Computed values

formula & space group & case & functional & CQ(⁶⁹Ga) [MHz] & spin-up minus spin-down electron count in the atom's Voronoi cell [electrons] \\
\hline
wurtzite GaN & P63mc & Ca on Ga's site, charge 0, spin 1/2, about Cs symmetry, nucleus: Ga with 4 N at 1.93 to 1.96 Å, 1.96 Å from the atom with the most spin, mean of 2 alike & DD-PBE0 on HSE06 geometries & 20.4 & -0.007 \\